SnSiO4, (100) slab, ca. 9 Å thick, in the ordered crystal's own setting, outermost O sites occupied by Se by HSE06@PBE => calculated smallest direct gap 0.912 eV
AgSb2AlSe5 (P3m1), sheet, 2 layers by r2SCAN+rVV10 => density of states within about 0.2 eV of the Fermi level 0.211 states/eV per atom
monoclinic GaAlO3 (C2/m), (100) surface, 17.5 Å film by DFT (LDA) (remark: doubtful: it includes the strain energy of another functional's geometry) => surface energy 0.97 J/m2
2H-SnS2, two-dimensional structure, 2 layers thick by PBE+D3(BJ) => ionization energy 6.72 eV; vs measured: SnS2 (P-3m1): ionisation energy = 6.44 eV (single crystal, 300 K, slight surface contamination, possible band bending, XPS)
rhombohedral TaCu3SeS3 (R3m) by DFT-PBEsol => formation energy -0.59 eV/atom
monoclinic gallium aluminum oxide Ga3AlO6 (Cm), neutral gallium monovacancy (VGa) (site 3 of 3), supercell of 30 atoms by r2SCAN+D3(BJ)-ATM => net spin moment of the cell 3 μB, largest spin moment on one atom 0.736 μB
monoclinic SnGeSb2Te5 (Cm) by PW91 (remark: doubtful: it includes the strain energy of another functional's geometry) => formation energy -0.11 eV/atom
24R-SiC, nitrogen-on-carbon substitution (NC) (site 5 of 8), with 4.17% nitrogen by PBE+D3(BJ) => calculated widest gap near the Fermi level 1.555 eV, calculated gap between filled and empty levels 0.000 eV; vs measured: undoped SiC (24R, R3m): band gap = 2.73 eV
trigonal palladium nickel silicide PdNiSi (P31m), gallium-on-silicon substitution (GaSi) (next to 3 Ni and 6 Pd), 1/9 substitution by DFT (LDA) => substitution energy 0.49 eV
cubic intermetallic Ti6IrAu (Pm-3), palladium-on-gold substitution (PdAu), 1/4 substitution by DFT-PBEsol => substitution energy 0.13 eV
rhombohedral lanthanum scandium hydride LaScH4 (R-3m), neutral lanthanum monovacancy (VLa), supercell of 24 atoms by DFT-PBE => density of states within about 0.4 eV of the Fermi level 0.314 states/eV per atom
orthorhombic barium iron selenide BaFe2Se3 (Cmcm) by DFT-PBE => density of states within about 0.4 eV of the Fermi level 0.670 states/eV per atom
monoclinic Zn2Cd4Se3Te3 (Cm) by DFT-PBE => bulk modulus 42 GPa
tetragonal In2AsP (P-4m2), carbon-on-phosphorus substitution (CP) (site 1 of 2), 1/6 substitution by optB88-vdW (remark: doubtful: it includes the strain energy of another functional's geometry) => substitution energy 3.27 eV
zinc-blende InSb (F-43m), (110) surface, 11.7 Å film by TPSS (remark: doubtful: it includes the strain energy of another functional's geometry) => surface energy 0.35 J/m2
rhombohedral hafnium zirconium selenide HfZrSe4 (R-3m) by DFT-PBEsol => formation energy -1.06 eV/atom